| Crystal | Space group | Case | Theory | Remark | Result |
|---|---|---|---|---|---|
| rhombohedral Ca2 I1 P1 | R3m | - | DFT-PBEsol | - | hole effective mass m$_h$* harmonically averaged over directions 1.006 m0; Voigt–Reuss–Hill shear modulus 14.87 GPa; polycrystalline Young's modulus (Hill) 39.04 GPa; elastic constant C$_{11}$ 71.12 GPa; elastic constant C$_{12}$ 22.20 GPa |
| hexagonal Ni2 Si3 | P6$_3$/mmc | - | DFT-PBEsol | - | compression modulus 173 GPa |
| trigonal Al2 Cu1 Pt3 Y2 | P3m1 | - | TM | doubtful: it includes the strain energy of another functional's geometry | E$_{form}$ -0.91 eV per atom |
| triclinic Al2 Br2 S1 Se1 | P$\bar{1}$ | - | rVV10 | doubtful: it relaxed to a cell whose proportions differ from the given one's by over 8% | E$_{form}$ -1.20 eV per atom |
| Ba2CdIn2O6 | C2/m | - | DFT-HSE06 | - | computed direct band gap 2.531 eV |
| tetragonal Ag2 Zn1 | I4/mmm | - | optB88-vdW | - | DOS near E$_F$ (about ±0.2 eV) 0.285 states/eV per atom; average electron speed at the Fermi level 11.56 10⁵ m/s |
| tetragonal Ge1 Hf1 O4 | I4$_1$/amd | - | DFT-PBEsol | - | E$_{form}$ -2.72 eV per atom |
| tetragonal Ag2 Mg1 Si1 Te4 | I$\bar{4}$2m | -1% (100) biaxial strain | SG4 | without LO-TO splitting | maximum zone-center phonon frequency (no LO-TO splitting) 352 cm^-1 |
| orthorhombic Se5 Ta2 | Cmmm | - | r2SCAN+D3(BJ)-ATM | - | DOS near E$_F$ (about ±0.2 eV) 0.556 states/eV per atom |
| trigonal ordered Mg$_{0.25}$Cd$_{0.75}$S | P3m1 | +3% uniaxial strain parallel to [0001] | DFT-r2SCAN | - | computed direct band gap 1.858 eV |
| hexagonal Ba1 Cu1 Zn1 | P$\bar{6}$m2 | - | DFT-r2SCAN | - | cell volume per atom 26.4 Å³/atom |
| ZrSe2Br2 | C2/m | -3.6% biaxial strain in the (001) plane | rVV10 | - | computed band-gap energy 1.00 eV |
| tetragonal Al1 La1 Pt1 Si2 | I4mm | - | rVV10 | - | DOS near E$_F$ (about ±0.2 eV) 0.379 states/eV per atom |
| triclinic As4 Os1 Si4 | P1 | - | DFT-HSE06 | - | computed direct band gap 2.305 eV |
| tetragonal Ba1 Cu1 La1 O4 | I4mm | +3% (001) biaxial strain, out-of-plane dimension fixed | DFT-HSE06 | doubtful: it relaxed to a cell whose proportions differ from the given one's by over 8% | computed band-gap energy 0.00 eV |
| cubic Au1 Fe4 Zr1 | F$\bar{4}$3m | -1.5% (001) biaxial strain | MACE-MPA-0 (machine-learned potential) | - | lowest optical-branch frequency at the BZ center (negative for an imaginary mode) 96.84 cm^-1 |